Simulation summary

LiBiTi2O6 (space group Pm) by PBE => a-axis lattice constant 3.720 Å, b lattice parameter 7.588 Å, c 4.876 Å
PbSnF4 (space group C2221), Sb substituting for Sn, 1 in 4 by PBEsol (remark: doubtful) => mean dopant–neighbour distance over the 4 closest atoms 2.140 Å
Al3P2As (space group P3m1, No. 156), (11-20) slab, 9.8 Å thin film by PBE => valence band maximum below the vacuum level 5.5 eV
BiSbTe3 (space group C2/m, No. 12), sheet, 1L by LDA => computed E_gap 0.8 eV